Calculated properties

When LiTa3B8 (P6/mmm) (element: Li) is calculated with r2SCAN, harmonic, the RMS displacement of Li along one axis at 298 K (r2SCAN) is 0.118 angstrom.